DFT results

## Ir5Sc6Mg in No. 12, platinum-for-iridium substitution (Pt_Ir) (site 1 of 3), 1 in 10
r²SCAN results
energy of substitution: -0.38 eV

## PdSe2O5 in No. 15, copper-for-palladium substitution (Cu_Pd), 1 in 4
r²SCAN results
net spin magnetic moment per cell: 1 μB
largest local spin magnetic moment μ_spin: 0.664 μB

## MoTa4 in No. 166, (10-11) surface, 11.5 Å film
HSE results
remark: doubtful: it includes the strain energy of another functional's geometry
surface energy per unit area: 3.07 J m⁻²

## Ga5Cd3Mg in No. 42
GGA-PBEsol results
cell volume per atom: 19.2 Å³ per atom

## Al4Ni2NbTa in No. 8
BEEF-vdW results
density of states N(E) averaged over approximately E_F ± 0.2 eV: 0.752 states/eV per atom

## Ba3Ir4Ge4 in I-42m
GGA-PBEsol results
density of states N(E) averaged over approximately E_F ± 0.4 eV: 0.522 states/eV per atom

## Nb2ScB6 in No. 191
GGA-PBEsol results
formation energy per atom: -0.92 eV per atom

## ordered W0.5Mo0.5C in No. 44, sulfur-for-carbon substitution (S_C) (next to 4 Mo and 2 W), 1 in 16
r²SCAN results
energy of substitution: 0.39 eV

## Na2CrO4 in I-42m, (100) surface, 13.8 Å film
HSE12s results
ionization energy: 8.07 eV

## Bi2NiF8, neutral missing fluorine atom (v_F) (next to 1 Ni) in a sheet, 33-atom cell
GGA-PBEsol results
net spin magnetic moment per cell: 5 μB
largest local spin magnetic moment μ_spin: 1.520 μB

## Ru4MoTi5 in No. 123
GGA-PBEsol results
formation energy per atom: -0.62 eV per atom

## SnGaF5 in C2/c, Bi substituting for Sn, 1 in 4
mBEEF results
remark: doubtful: it includes the strain energy of another functional's geometry
energy of substitution: 1.57 eV

## K2Ti2O5 in C2/m, S substituting for O (next to 1 Ti), 1 in 20
HSE results
energy of substitution: 2.41 eV

## SiSSe in No. 12, bismuth-for-silicon substitution (Bi_Si), 1 in 12
r2SCAN+D3(BJ) results
unit-cell parameter a: 11.43 Å
length of lattice vector b: 5.791 Å
lattice constant c: 5.531 Å
average distance from the impurity site to the 4 nearest atoms: 2.665 Å
atomic volume change ΔΩ/Ω_0: 1.968 %

## Ca2RuSi2 in C2/m
r²SCAN results
formation energy per atom: -0.62 eV per atom

## CdK2CsF5 in No. 71, neutral missing fluorine atom (v_F) (next to 1 Cd), 36-atom cell, from the pure elements
SevenNet-l3i5 (machine-learned potential) results
E_form: 3.65 eV

## Ti3CuAl2 in P2/m, (001) surface, 13.7 Å film
r²SCAN results
average nearest-neighbour interatomic distance: 2.720 Å
geometric slab thickness excluding atomic radii: 11.70 Å
minimum atomic pair distance r_min: 2.659 Å

## filled β-Mn-type Ni2Mo3N, neutral missing nitrogen atom (v_N), 24-atom cell
PBEsol+DMFT results
largest long-lived d-shell local moment in the paramagnetic state: 0.107 μB
largest instantaneous d-electron local moment: 1.763 μB

## Cu3NiAl6 in Amm2
HSE results
remark: doubtful: the cell and its end members may not have kept one structure
formation energy referenced to the I4/mmm phases of Ni2Al3 and Cu2Al3: 23.57 meV/atom

## ordered In0.2Al0.8Sb in No. 119, (100) surface, 8.8 Å film
r²SCAN results
ionization energy: 5.00 eV

## TaZrTiSe6, cadmium-for-titanium substitution (Cd_Ti) in a sheet, 1 in 4
DFT-LDA results
work function φ: 5.37 eV

## K3OBr in No. 127, (100) surface, 10.9 Å film
r2SCAN+D4 results
ionization energy: 1.52 eV

## Mo2V in No. 63
r2SCAN+D3(BJ) results
density of states N(E) averaged over approximately E_F ± 0.2 eV: 0.507 states/eV per atom

## Cu2CaO3 in No. 59, nitrogen-for-oxygen substitution (N_O) (4-fold site), 1 in 24
SevenNet-0 (machine-learned potential) results
energy of substitution: 3.63 eV